DFT results

formula & space group & system & method & remark & result & experimental value \\
\hline
rhombohedral Fe (iron) & R-3m, no. 166 & with +4.5% equibiaxial strain applied parallel to (111) & PBEsol & - & mean density of states in a window of roughly ±0.4 eV centred on E_F 0.932 states/eV per atom; spin polarization P close to the Fermi level 27.10 %; maximum local spin moment 2.231 μB & unstrained Fe (γ, Fm-3m): ordered moment = 0.7 μB (for Fe, neutron diffraction) \\
skutterudite CoAs3 & Im-3 & neutral As vacancy, 32-atom cell, Co-rich & r2SCAN & doubtful: it includes the strain energy of another functional's geometry & formation energy 2.8 eV & - \\
V3Ta2NbC6 & P-6 & - & LDA & - & calculated E_gap 0.0 eV & - \\
Ta2NbWC4 & P3m1 & neutral Ta vacancy (site 1 of 2), 32-atom cell & PBEsol & - & mean density of states in a window of roughly ±0.4 eV centred on E_F 0.255 states/eV per atom & - \\
monoclinic Al₈P₃As₅ & Cm, no. 8 & neutral As vacancy (VAs) (site 1 of 5), supercell size: 32 atoms, reference: pure elements & PBE & - & formation energy 3.8 eV & - \\
fcc nickel & - & neutral interstitial O (Oᵢ), supercell of 27 atoms & PBE & - & mean density of states in a window of roughly ±0.4 eV centred on E_F 1.507 states/eV per atom; spin polarization P close to the Fermi level -68.59 %; maximum local spin moment 0.694 μB & - \\
(100) tetragonal ZrVSi surface & P4/nmm, no. 129 & film thickness 11.1 Å & AM05 & doubtful: it includes the strain energy of another functional's geometry & surface energy per unit area 2.7 J/m^2 & - \\
CsLuS2 & R-3m & (11-20) surface, 4.0 Å film & r2SCAN & - & calculated E_gap 3.4 eV & - \\
In2Ga2PSb3 & Amm2 & - & vdW-DF-cx & - & volume 30 Å³ per atom & - \\
(11-20) hexagonal BaSn₅ surface & P6/mmm, no. 191 & film thickness 5.3 Å & LDA & doubtful & electron work function 3.7 eV & - \\
rocksalt indium monoselenide & Fm-3m, no. 225 & - & PBE & - & lattice parameter a 5.921 Å; mass density 6.201 g/cm^3; average nearest-neighbor distance 2.961 Å; mean nearest-neighbour (NN) distance of selenium for a coordination number of 6 2.961 Å & InSe (rhombohedral, R3m): density = 5.53 g/cm³ \\
rhombohedral Sc₂GaAlO₆ & R3, no. 146 & Pb-on-Sc substitution (PbSc) (site 1 of 2), on 1 of 8 sublattice sites & PBEsol & - & M_tot per cell 0.998 μB; maximum local spin moment 0.240 μB & - \\